DFT results

* wurtzite ZnO in P63mc, C on O's site, net spin 0 μB at charge +6 and 1 μB at charge +5, in a metastable form at charge +6: HSE06 (remark: one charge is never the lowest (negative U); an unsure charge correction; one vibration describes it poorly; from an extrapolated curve; such values missed their lab check) Huang Rhys factor (charge +5, from the geometry of charge +6) 65
* α-quartz SiO2 in P3221, F on O's site next to a vacancy of O, net spin 0 μB at charge +3 and 1 μB at charge +2, in a metastable form at charge +3: HSE06 (remark: one charge is never the lowest (negative U); the pair isn't bound at some charges; an unsure charge correction; one vibration describes it poorly; such values missed their lab check) Huang Rhys factor (charge +3, from the geometry of charge +2) 72, effective phonon energy (charge +3, along the +3/+2 configuration coordinate) 30 meV, Huang Rhys factor (charge +2, from the geometry of charge +3) 70, effective phonon energy (charge +2, along the +3/+2 configuration coordinate) 43 meV
* Si2N2O in Cmc21, F on O's site, net spin 0 μB at charge +1 and 1 μB at charge 0: DD-r²SCAN (remark: one charge is never the lowest (negative U); one vibration describes it poorly; from an extrapolated curve; such values missed their lab check) Huang Rhys factor (charge 0, from the geometry of charge +1) 78
* ordered Hf0.5Zr0.5O2 in Pc, No. 7, sulfur-for-oxygen substitution (SO), O position, neighbour shell 2 Hf + 2 Zr averaging 2.19 Å, spin moment 0 μB at q = +4, 1 μB at q = +3, metastable at q = +3: HISS (remark: it has rearranged away from the named sites; one charge is never the lowest (negative U); one vibration describes it poorly; an unsure charge correction; such values missed their lab check) Huang Rhys factor (charge +4, from the geometry of charge +3) 74, effective phonon energy (charge +4, along the +4/+3 configuration coordinate) 42 meV, Huang Rhys factor (charge +3, from the geometry of charge +4) 63, effective phonon energy (charge +3, along the +4/+3 configuration coordinate) 32 meV
* monoclinic ZrO2 in P21/c, No. 14, strontium-for-zirconium substitution (SrZr), μ_tot(q = 0) = 0 μB, μ_tot(q = -1) = 1 μB, q = -1 in a metastable atomic configuration: HSE06 (remark: one charge is never the lowest (negative U); one vibration describes it poorly; from an extrapolated curve; such values missed their lab check) Huang Rhys factor (charge 0, from the geometry of charge -1) 39
* β-Si3N4, silicon–magnesium complex (SiN–MgSi), 3-fold Si-coordinated N site, mean distance 1.74 Å, total magnetic moment 0 μB for q = +3 and 1 μB for q = +2: HISS (remark: it has rearranged away from the named sites; one vibration describes it poorly; such values missed their lab check) Huang Rhys factor (charge +3, from the geometry of charge +2) 41, effective phonon energy (charge +3, along the +3/+2 configuration coordinate) 23 meV, Huang Rhys factor (charge +2, from the geometry of charge +3) 41, effective phonon energy (charge +2, along the +3/+2 configuration coordinate) 25 meV, emission width at 0 K (electron capture at charge +3) 0.44 eV, emission width at 0 K (hole capture at charge +2) 0.45 eV
* indium gallium zinc oxide (InGaZnO4) in P2/m, No. 10, lithium–lithium complex (LiZn–LiZn), ordered cations, spin moment of 0 μB in the 0 charge state and 1 μB in the -1 charge state, with the -1 state in a metastable geometry: HISS (remark: one vibration describes it poorly; from an extrapolated curve; such values missed their lab check) Huang Rhys factor (charge 0, from the geometry of charge -1) 40, Huang Rhys factor (charge -1, from the geometry of charge 0) 110
* ZB GaAs, vacancy–tin complex (VAs–SnGa), μ_tot(q = +1) = 1 μB, μ_tot(q = 0) = 0 μB, q = +1 in a metastable atomic configuration: r²SCAN (remark: one charge is never the lowest (negative U); one vibration describes it poorly; from an extrapolated curve; such values missed their lab check) Huang Rhys factor (charge +1, from the geometry of charge 0) 43
* β-Ga2O3 in C2/m, Hf on Ga's site next to a vacancy of Ga, on the Ga site with 4 O neighbours at a mean 1.84 Å and the Ga site with 4 O neighbours at a mean 1.84 Å, net spin 2 μB at charge +2 and 1 μB at charge +1: DD-r²SCAN (remark: one charge is never the lowest (negative U); the pair isn't bound at some charges; one vibration describes it poorly; such values missed their lab check) Huang Rhys factor (charge +2, from the geometry of charge +1) 68, effective phonon energy (charge +2, along the +2/+1 configuration coordinate) 21 meV, Huang Rhys factor (charge +1, from the geometry of charge +2) 80, effective phonon energy (charge +1, along the +2/+1 configuration coordinate) 31 meV, emission width at 0 K (electron capture at charge +2) 0.51 eV
* wurtzite GaN in P63mc, Sc on Ga's site next to interstitial F, net spin 0 μB at charge +1 and 1 μB at charge 0: DD-r²SCAN (remark: the same atoms are lower as another defect; one charge is never the lowest (negative U); one vibration describes it poorly; from an extrapolated curve; such values missed their lab check) Huang Rhys factor (charge +1, from the geometry of charge 0) 54, Huang Rhys factor (charge 0, from the geometry of charge +1) 110
* monoclinic HfO2 in P21/c, N on O's site next to Ta on Hf's site, on the O site with 3 Hf neighbours at a mean 2.08 Å, net spin 0 μB at charge +2 and 1 μB at charge +1: DD-r²SCAN (remark: one charge is never the lowest (negative U); a lower electronic state was found; one vibration describes it poorly; such values missed their lab check) Huang Rhys factor (charge +2, from the geometry of charge +1) 32, effective phonon energy (charge +2, along the +2/+1 configuration coordinate) 67 meV, Huang Rhys factor (charge +1, from the geometry of charge +2) 98, effective phonon energy (charge +1, along the +2/+1 configuration coordinate) 39 meV
* hexagonal La2O3, interstitial oxygen (O(i)), μ_tot(q = +2) = 0 μB, μ_tot(q = +1) = 1 μB, q = +1 in a metastable atomic configuration: HISS (remark: one charge is never the lowest (negative U); one vibration describes it poorly; from an extrapolated curve; such values missed their lab check) Huang Rhys factor (charge +2, from the geometry of charge +1) 47, Huang Rhys factor (charge +1, from the geometry of charge +2) 200
* wurtzite AlN in P63mc, O on N's site next to interstitial H, net spin 0 μB at charge +2 and 1 μB at charge +1, in a metastable form at charge +2: r²SCAN (remark: one charge is never the lowest (negative U); the pair isn't bound at some charges; one vibration describes it poorly; such values missed their lab check) Huang Rhys factor (charge +2, from the geometry of charge +1) 19, effective phonon energy (charge +2, along the +2/+1 configuration coordinate) 182 meV, effective phonon energy (charge +1, along the +2/+1 configuration coordinate) 68 meV
* bixbyite In2O3 in Ia-3, No. 206, nitrogen-for-oxygen substitution (NO), M_tot = 0 μ_B at q = +1, M_tot = 1 μ_B at q = 0: HSE06 (remark: one charge is never the lowest (negative U); a lower electronic state was found; one vibration describes it poorly; such values missed their lab check) Huang Rhys factor (charge +1, from the geometry of charge 0) 32, effective phonon energy (charge +1, along the +1/0 configuration coordinate) 59 meV, effective phonon energy (charge 0, along the +1/0 configuration coordinate) 36 meV
* rock-salt MgO, carbon-for-oxygen substitution (CO), M_tot = 2 μ_B at q = +2, M_tot = 3 μ_B at q = +1: HSE06 (remark: one charge is never the lowest (negative U); one vibration describes it poorly; from an extrapolated curve; such values missed their lab check) Huang Rhys factor (charge +2, from the geometry of charge +1) 22, Huang Rhys factor (charge +1, from the geometry of charge +2) 120
* zinc telluride (ZnTe) in F-43m, No. 216, antimony-for-zinc substitution (SbZn), M_tot = 0 μ_B at q = +1, M_tot = 1 μ_B at q = 0: r²SCAN (remark: one vibration describes it poorly; such values missed their lab check) Huang Rhys factor (charge +1, from the geometry of charge 0) 69, effective phonon energy (charge +1, along the +1/0 configuration coordinate) 9 meV, Huang Rhys factor (charge 0, from the geometry of charge +1) 110, effective phonon energy (charge 0, along the +1/0 configuration coordinate) 6 meV, emission width at 0 K (hole capture at charge 0) 0.09 eV
* zinc-blende ZnSe in F-43m, vacancy of Zn, net spin 0 μB at charge 0 and 1 μB at charge -1, in a metastable form at charge -1: HISS (remark: one vibration describes it poorly; from an extrapolated curve; such values missed their lab check) Huang Rhys factor (charge 0, from the geometry of charge -1) 51
* alpha-Al2O3, nickel at an interstitial site (Ni(i)), M_tot = 1 μ_B at q = -1, M_tot = 0 μ_B at q = -2: HISS (remark: one charge is never the lowest (negative U); one vibration describes it poorly; such values missed their lab check) Huang Rhys factor (charge -1, from the geometry of charge -2) 46, effective phonon energy (charge -1, along the -1/-2 configuration coordinate) 35 meV, Huang Rhys factor (charge -2, from the geometry of charge -1) 38, effective phonon energy (charge -2, along the -1/-2 configuration coordinate) 59 meV, emission width at 0 K (hole capture at charge -2) 0.62 eV